compound & symmetry & case & experiment & method & remark & result \\
\hline
As2 Zn1 & I4$_1$22 & neutral Zn monovacancy (VZn), 24 atoms/cell & undoped As2 Zn1 (P21/c): band gap 0.92 eV & HSE06 & - & calculated widest gap near the Fermi level 1.110 eV; calculated gap between filled and empty levels 0.000 eV \\
double perovskite Sr$_2$AlTaO$_6$ & - & Zn substituting for Al (ZnAl), sublattice concentration 1/4 & - & HSE06 & doubtful: the run may have ended in a false, metastable or unconverged electronic or spin state & calculated widest gap near the Fermi level 4.488 eV; calculated gap between filled and empty levels 0.000 eV \\
Al2O3 & Pm & Sn substituting for Al (site 6 of 6), 1 in 12 & undoped Al2O3 (phase not stated): band gap 8.8 eV & HSE06 & doubtful: a hybrid seldom loses a moment, so this one has probably kept a false state from its start & calculated widest gap near the Fermi level 3.916 eV; calculated gap between filled and empty levels 0.000 eV; net spin moment of the cell 0.000 μB; largest spin moment on one atom 0.000 μB \\
In2 N7 Sc2 Y3 & R3m & - & - & r²SCAN0 & - & calculated widest gap near the Fermi level 2.853 eV; calculated gap between filled and empty levels 2.853 eV \\
ferroelectric LiNbO$_3$ & - & - & band gap 4.0 eV (approximate value) & HSE06 & - & calculated widest gap near the Fermi level 5.032 eV; calculated gap between filled and empty levels 5.032 eV \\
orthorhombic LaInO3 & Pnma & Lu substituting for La, 1 in 8 & - & HISS & - & calculated widest gap near the Fermi level 5.277 eV; calculated gap between filled and empty levels 5.277 eV \\
Cl6 Ge1 Li2 Pb1 & R3 & Na substituting for Li (NaLi) (site 1 of 2), sublattice concentration 1/6 & - & HSE06 & - & calculated widest gap near the Fermi level 4.692 eV; calculated gap between filled and empty levels 4.692 eV \\
M-carbon (C) & C2/m & neutral Li interstitial, 32-atom cell & undoped C (diamond): band gap 5.5 eV (indirect, CVD diamond, EELS) & r2SCAN & - & calculated widest gap near the Fermi level 1.341 eV; calculated gap between filled and empty levels 0.567 eV \\